Simulation summary

| formula | space group | method | remark | highest phonon wavenumber at q = 0 (without LO–TO splitting) [1/cm] |
|---|---|---|---|---|
| HfV6Sn6 | P6/mmm | PBEsol | without LO-TO splitting | 312 |
| Ni5Zn2As | I4/mmm | PET-OMat-S (machine-learned potential) | without LO-TO splitting | 259 |
| BaSrMgPd | R3m | MACE-MPA-0 (machine-learned potential) | without LO-TO splitting | 237 |
| PdPtGe | P3m1 | PBEsol | without LO-TO splitting | 238 |
| Na4TlI5 | Immm | PET-MAD-S 1.6+D3(BJ) (machine-learned potential) | without LO-TO splitting | 163 |
| Sc2SbSe | R-3m | MACE-MPA-0 (machine-learned potential) | without LO-TO splitting | 182 |
| BaAgVTe3 | P21/m | PET-OMat-S (machine-learned potential) | without LO-TO splitting | 192 |
| RaAg2SnS4 | I222 | PET-MAD-S 1.6 (machine-learned potential) | without LO-TO splitting | 322 |